Computed values

We ran r2SCAN meta-GGA on Nb3Si/ZrO2 (remark: a learned potential made the glass; this method failed a lab check: effective work function on HfO₂) and found that its effective work function (EWF) is 3.937 eV.
We ran r2SCAN+rVV10 on Fm-3m Ag(111) on Cmcm Ca3VN3(010) (remark: this method failed a lab check: work of separation) and found that its ideal work of separation is 1.05 J/m^2.
We ran r2SCAN with HSE06 band edges on the Sr5Si3/Si(110) contact, with interfacial Se (remark: this method failed its lab check) and found that its barrier height ΦBn is 0.57 eV and its barrier height ΦBp is 0.55 eV.
We ran r2SCAN+rVV10 with HSE06 band edges on the Mo(111)/ML WSe2 junction (remark: this method failed a lab check: a barrier's change between two contacts, against spectra) and found that its barrier height ΦBn is 0.709 eV and its barrier height ΦBp is 1.04 eV.
When the TaNi2/InP(110) contact is calculated with r2SCAN with HSE06 band edges (remark: this method failed its lab check), the barrier height ΦBn is 0.30 eV and the barrier height ΦBp is 1.03 eV.
When NbAs(103) on a rhombohedral LaAlO3(11-20) substrate is calculated with r2SCAN+rVV10 (remark: this method failed a lab check: work of separation), the ideal work of separation is 0.87 J/m^2.
When Sc0.7Si0.3O1.65 on GaN is calculated with r2SCAN with hybrid band edges (remark: a learned potential made the glass; this method failed a lab check: barrier for electrons), the conduction band offset (insulator relative to the semiconductor) is 2.761 eV.
When ReSi/Al2O3 is calculated with r2SCAN meta-GGA (remark: a learned potential made the glass; this method failed a lab check: effective work function on HfO₂), the effective work function (EWF) is 4.069 eV.